compound, space group, functional, result
lutetium uranium copper silicide (LuUCu4Si4), "P4/mmm, No. 123", r²SCAN, occupation n_5f per U atom 2.9; centre of gravity of the occupied U 5f states with respect to the Fermi energy -0.61 eV; occupation n_3d per Cu atom 9.7; centre of gravity of the occupied Cu 3d states with respect to the Fermi energy -3.99 eV; occupation n_3p per Si atom 3.1; centre of gravity of the occupied Si 3p states with respect to the Fermi energy -3.80 eV
gold tin bismuth antimonide (Au4SnBi2Sb), "I4/mmm, No. 139", r²SCAN+rVV10, density of states at the Fermi level 0.40 per eV per atom
Mo-Ni-Pt compound MoNi3Pt3, "P63/m, No. 176", r²SCAN, mean imaginary dielectric constant ε₂ due to interband transitions at wavelengths of 800 to 2500 nm 83
LaOsO5, C2/c, r²SCAN shifted to the HSE06 gap, long-wavelength index of refraction 2.52; ion-clamped dielectric constant 6.33; index of refraction n for 589 nm light 3.74; Δn (long-wavelength limit) 0.062; Δn at 589 nm 1.453; absorption threshold for vertical transitions at α = 1 μm⁻¹ 1.95 eV
barium yttrium iron oxide (Ba6Y2Fe4O15), "P2/c, No. 13", r²SCAN+U, average Bader volume of Ba 24.0 Å³; average Bader volume of Y 12.2 Å³; average Bader volume of Fe 10.0 Å³; average Bader volume of O 15.8 Å³
Ta-Mn-Sn compound Ta6MnSn2, "P-62m, No. 189", r²SCAN, occupation n_5p per Sn atom 3.0; centre of gravity of the occupied Sn 5p states with respect to the Fermi energy -3.83 eV
Ca2Ir2ZnGa3, Cm, r²SCAN, plasma frequency 4.33 eV; √⟨v_F²⟩ 5.41 ×10⁵ m/s; ρλ 15.5 ×10⁻¹⁶ Ω m²; lowest plasma frequency ωp 2.01 eV; ħω_p (max) 5.25 eV; ρ × λ (best axis) 10.1 ×10⁻¹⁶ Ω m²
strontium palladium antimonide (Sr2PdSb2), "C2/m, No. 12", r²SCAN+rVV10, mean imaginary dielectric constant ε₂ due to interband transitions at wavelengths of 800 to 2500 nm 8.6
CaAg3, R-3m, r²SCAN, small-sphere absorption in water over the 400–700 nm range 57 μm²/μm³; small-sphere absorption in water over the 700–1350 nm range 1.9 μm²/μm³
Sc6As2Se3S, "C2/m, No. 12", r²SCAN, Vzz at the As nucleus 0.50 ×10²¹ V/m²; (Vxx − Vyy)/Vzz at the As site 0.75; magnitude of CQ(As) 3.74 MHz; highest-frequency As NQR line 2.04 MHz; Vzz at the S nucleus -0.63 ×10²¹ V/m²; (Vxx − Vyy)/Vzz at the S site 0.90
potassium gold tantalum sulfide (K2AuTaS4), "Fddd, No. 70", HSE, calculated smallest direct gap 3.13 eV; calculated band gap in the presence of spin-orbit coupling 3.04 eV; calculated Eg^dir (with SOC) 3.08 eV
Pt-Ag compound PtAg5, "Cm, No. 8", r²SCAN, interband imaginary permittivity ε″ at 3 eV 6.6; interband imaginary permittivity ε″ at 5 eV 4.1